DFT results

According to r2SCAN+rVV10, a free-standing (210) slab of antipolar orthorhombic (Pbca) Hf0.5Zr0.5O2 with 8 cation layers (cations ordered in alternating Hf and Zr planes, 6 H2O added to each face of the 73 Å² surface cell, Miller indices for a 10.0 × 5.2 × 5.1 Å cell) (remark: not checked against measurements) has a surface stress along the cell's 5.06 Å edge (positive if tensile) of -0.34 N/m, a surface stress perpendicular to the cell's 5.06 Å edge (positive if tensile) of 0.01 N/m and a magnitude of the shear surface stress along the cell's 5.06 Å edge of 0.00 N/m.